alpha-quartz O₂Si [P3₂21, No. 154], N_O defect, charge 0, spin 1/2, about C1 symmetry, nucleus: O with 2 Si at 1.61 Å, 2.66 Å from the atom with the most spin by r2SCAN on HSE06 geometries -> ¹⁷O quadrupolar coupling constant C_Q -4.92 MHz, local spin population from Voronoi analysis 0.031 electrons
monoclinic HfO₂ [P2₁/c, No. 14], Ru_Hf defect, charge -3, spin 1/2, about C1 symmetry, nucleus: O with 3 Hf at 2.02 to 2.12 Å, 2.99 Å from the atom with the most spin by r2SCAN on HSE06 geometries (remark: this charge is never the stable one) -> ¹⁷O quadrupolar coupling constant C_Q 0.96 MHz, local spin population from Voronoi analysis 0.027 electrons